| Compound | Symmetry | Case | Method | Mean IS (vs. NpAl$_{2}$) [mm/s] |
|---|---|---|---|---|
| Tl$_{3}$NpSe$_{4}$ | C2/c | Np-237 Moessbauer spectrometry | r²SCAN+rVV10 | 1 |
| Rb$_{3}$CaNp$_{2}$O$_{9}$ | P3m1 | Np-237 Moessbauer spectrometry | r²SCAN | -69 |